First-principles data

6.25 cat.% Gd + 3.12 cat.% Ce co-doped tetragonal HfO$_{2}$ (P42/nmc) with compensating O vacancies on 1.56% of O sites, relaxed lattice parameters and positions (zero stress), one Hf$_{29}$Gd$_{2}$CeO$_{63}$ SQS, no configurational averaging by r2SCAN+rVV10 (remark: this method missed its lab check) -> relative energy (polar Pca2_1 phase = 0) 32.5 meV per formula unit
lutetium and tantalum co-doped o-Hf$_{0.5}$Zr$_{0.5}$O$_{2}$ (Pbcn), dopant contents 3.12% Lu and 3.12% Ta of cation sites, relaxed lattice parameters and positions (zero stress), one Hf$_{15}$Zr$_{15}$LuTaO$_{64}$ SQS, no configurational averaging by HSE06 on r2SCAN+rVV10 geometries (remark: not checked against measurements) -> relative energy (polar Pca2_1 phase = 0) 13.9 meV per formula unit
antipolar orthorhombic (Pbca) HfO2 with Ce on 6.25% of the cation sites, with the dopants filling adjacent cation planes in turn, normal to the polar phase's c axis, stress-free, Hf30Ce2O64 cell by r2SCAN+rVV10 (remark: not checked against measurements) -> relative energy (polar Pca2_1 phase = 0) -16.6 meV per formula unit
lanthanum and niobium co-doped o-HfO$_{2}$ (Pbcn), dopant contents 3.12% La and 3.12% Nb of cation sites, relaxed lattice parameters and positions (zero stress), one Hf$_{30}$LaNbO$_{64}$ SQS, no configurational averaging by DFT (PBEsol) (remark: not checked against measurements) -> relative energy (polar Pca2_1 phase = 0) 53.7 meV per formula unit
tetragonal (P42/nmc) HfO2 with Sr on 9.38% of the cation sites and compensating vacancies on 4.69% of the O sites, stress-free, one quasi-random Hf29Sr3O61 cell by HSE06 on r2SCAN+rVV10 geometries (remark: the same calculation in r2SCAN+rVV10 missed its lab check; the polar phase is strongly distorted; the tetragonal cell is distorted, and is tetragonal only on average) -> relative energy (polar Pca2_1 phase = 0) -68.7 meV per formula unit
antipolar orthorhombic (Pbca) Hf0.5Zr0.5O2 with Y on 6.25% of the cation sites, Ti on 3.12% of the cation sites and compensating vacancies on 1.56% of the O sites, stress-free, one quasi-random Zr15Hf14Y2TiO63 cell by r2SCAN meta-GGA (remark: not checked against measurements) -> relative energy (polar Pca2_1 phase = 0) -7.9 meV per formula unit
tetragonal P42/nmc phase of ZrO$_{2}$ in which cerium replaces 12.5% of the cations and fills consecutive cation planes normal to the polar phase's a axis one at a time, variable-cell relaxation to zero stress, Zr$_{28}$Ce$_{4}$O$_{64}$ supercell by HSE06 on r2SCAN+rVV10 geometries (remark: the same calculation in r2SCAN+rVV10 missed its lab check) -> relative energy (polar Pca2_1 phase = 0) 15.5 meV per formula unit
non-polar orthorhombic (Pbcn) HfO2 with Gd on 6.25% of the cation sites and Ta on 6.25% of the cation sites, stress-free, one quasi-random Hf28Gd2Ta2O64 cell by r2SCAN meta-GGA (remark: not checked against measurements) -> relative energy (polar Pca2_1 phase = 0) 16.6 meV per formula unit
dual cation-doped m-HfO$_{2}$ (P21/c) with La on 6.25% and Gd on 6.25% of cation sites and charge-compensating vacancies on 3.12% of O sites, relaxed lattice parameters and positions (zero stress), one Hf$_{28}$La$_{2}$Gd$_{2}$O$_{62}$ SQS, no configurational averaging by DFT-LDA (remark: not checked against measurements) -> relative energy (polar Pca2_1 phase = 0) -11.0 meV per formula unit
monoclinic P21/c ZrO$_{2}$ co-doped with Y (12.5%) and Ta (12.5%) on the cation sublattice, relaxed lattice parameters and positions (zero stress), one Zr$_{24}$Y$_{4}$Ta$_{4}$O$_{64}$ SQS, no configurational averaging by r2SCAN+rVV10 (remark: not checked against measurements) -> relative energy (polar Pca2_1 phase = 0) -17.7 meV per formula unit
antipolar orthorhombic (Pbca) HfO2 with Ni on 9.38% of the cation sites and compensating vacancies on 4.69% of the O sites, stress-free, one quasi-random Hf29Ni3O61 cell by DFT (PBEsol) (remark: not checked against measurements; a structure wasn't relaxed in its final electronic state; an electronic state is unsure) -> relative energy (polar Pca2_1 phase = 0) -18.1 meV per formula unit
6.25 cat.% Y + 6.25 cat.% Gd co-doped tetragonal Hf$_{0.5}$Zr$_{0.5}$O$_{2}$ (P42/nmc) with compensating O vacancies on 3.12% of O sites, relaxed lattice parameters and positions (zero stress), one Hf$_{14}$Zr$_{14}$Y$_{2}$Gd$_{2}$O$_{62}$ SQS, no configurational averaging by DFT (PBEsol) (remark: the same calculation in r2SCAN+rVV10 missed its lab check; the tetragonal cell is distorted, and is tetragonal only on average; nearer to cubic than to tetragonal) -> relative energy (polar Pca2_1 phase = 0) -25.3 meV per formula unit
tetragonal (P42/nmc) ZrO2 with Ge on 6.25% of the cation sites, with the dopants filling adjacent cation planes in turn, normal to the polar phase's b axis, stress-free, Zr30Ge2O64 cell by DFT-LDA (remark: the same calculation in r2SCAN+rVV10 missed its lab check) -> relative energy (polar Pca2_1 phase = 0) -62.0 meV per formula unit
dual cation-doped m-ZrO$_{2}$ (P21/c) with La on 3.12% and Y on 3.12% of cation sites and charge-compensating vacancies on 1.56% of O sites, relaxed lattice parameters and positions (zero stress), one Zr$_{30}$LaYO$_{63}$ SQS, no configurational averaging by DFT-LDA (remark: not checked against measurements) -> relative energy (polar Pca2_1 phase = 0) -20.6 meV per formula unit
non-polar orthorhombic (Pbcn) HfO2 with uncompensated vacancies on 4.69% of the O sites, variable-cell relaxation to zero stress, Hf$_{32}$O$_{61}$ supercell by HSE06 on r2SCAN+rVV10 geometries (remark: not checked against measurements) -> relative energy (polar Pca2_1 phase = 0) 38.1 meV per formula unit
12.5 cat.% Gd + 6.25 cat.% Ge co-doped tetragonal Hf$_{0.5}$Zr$_{0.5}$O$_{2}$ (P42/nmc) with compensating O vacancies on 3.12% of O sites, relaxed lattice parameters and positions (zero stress), one Hf$_{13}$Zr$_{13}$Gd$_{4}$Ge$_{2}$O$_{62}$ SQS, no configurational averaging by r2SCAN+rVV10 (remark: this method missed its lab check) -> relative energy (polar Pca2_1 phase = 0) -40.9 meV per formula unit
antipolar Pbca Hf$_{0.5}$Zr$_{0.5}$O$_{2}$ co-doped with 6.25% Gd and 6.25% Ga on the cation sublattice and charge-compensated by 3.12% vacancies on the O sublattice, relaxed lattice parameters and positions (zero stress), one Hf$_{14}$Zr$_{14}$Gd$_{2}$Ga$_{2}$O$_{62}$ SQS, no configurational averaging by HSE06 on r2SCAN+rVV10 geometries (remark: not checked against measurements) -> relative energy (polar Pca2_1 phase = 0) 5.0 meV per formula unit
ZrO$_{2}$ in the tetragonal P42/nmc phase with 9.38% germanium substitution on the cation sublattice, relaxed lattice parameters and positions (zero stress), one Zr$_{29}$Ge$_{3}$O$_{64}$ SQS, no configurational averaging by DFT-LDA (remark: the same calculation in r2SCAN+rVV10 missed its lab check; the polar phase is strongly distorted) -> relative energy (polar Pca2_1 phase = 0) -51.7 meV per formula unit
ZrO$_{2}$ in the tetragonal P42/nmc phase with 12.5% titanium substitution on the cation sublattice, relaxed lattice parameters and positions (zero stress), one Zr$_{28}$Ti$_{4}$O$_{64}$ SQS, no configurational averaging by r2SCAN+rVV10 (remark: this method missed its lab check) -> relative energy (polar Pca2_1 phase = 0) 7.0 meV per formula unit
HfO$_{2}$ in the monoclinic P21/c structure, cation sublattice 12.5% occupied by V and 3.12% vacant to compensate the dopant charge, relaxed lattice parameters and positions (zero stress), one Hf$_{27}$V$_{4}$O$_{64}$ SQS, no configurational averaging by r2SCAN meta-GGA (remark: not checked against measurements) -> relative energy (polar Pca2_1 phase = 0) -63.8 meV per formula unit
antipolar orthorhombic (Pbca) HfO2 with Y on 6.25% of the cation sites and Nb on 6.25% of the cation sites, stress-free, one quasi-random Hf28Y2Nb2O64 cell by DFT (PBEsol) (remark: not checked against measurements) -> relative energy (polar Pca2_1 phase = 0) -14.9 meV per formula unit
antipolar Pbca ZrO$_{2}$ co-doped with 3.12% Ga and 3.12% Sc on the cation sublattice and charge-compensated by 1.56% vacancies on the O sublattice, relaxed lattice parameters and positions (zero stress), one Zr$_{30}$GaScO$_{63}$ SQS, no configurational averaging by r2SCAN meta-GGA (remark: not checked against measurements) -> relative energy (polar Pca2_1 phase = 0) -3.6 meV per formula unit
antipolar Pbca Hf$_{0.5}$Zr$_{0.5}$O$_{2}$ co-doped with 6.25% La and 3.12% Si on the cation sublattice and charge-compensated by 1.56% vacancies on the O sublattice, relaxed lattice parameters and positions (zero stress), one Zr$_{15}$Hf$_{14}$La$_{2}$SiO$_{63}$ SQS, no configurational averaging by DFT-LDA (remark: not checked against measurements) -> relative energy (polar Pca2_1 phase = 0) -6.2 meV per formula unit
monoclinic P21/c HfO$_{2}$ with 6.25% cation-site Co doping and 3.12% of O sites vacant for charge compensation, relaxed lattice parameters and positions (zero stress), one Hf$_{30}$Co$_{2}$O$_{62}$ SQS, no configurational averaging by r2SCAN+rVV10 (remark: not checked against measurements) -> relative energy (polar Pca2_1 phase = 0) -50.4 meV per formula unit